* half-Heusler LuNiSb: r2SCAN reaction energy for Sb(s) loss 1.93 eV per Sb atom, first-step mass loss due to Sb release 17.1 %
* AcPdSb (space group F$\bar{4}$3m): r2SCAN (remark: the crystal is unstable) reaction energy for Sb(s) loss 1.32 eV per Sb atom